{"formula": "amorphous Fe66Zr18B16", "xc": "r2SCAN meta-GGA", "remark": "a learned potential made the glass", "harmonic c_V at 100 K [J/g·K]": 0.226, "harmonic c_V at 150 K [J/g·K]": 0.308, "harmonic c_V at 200 K [J/g·K]": 0.355, "harmonic c_V at 250 K [J/g·K]": 0.383, "harmonic c_V at 300 K [J/g·K]": 0.401, "harmonic c_V at 400 K [J/g·K]": 0.422}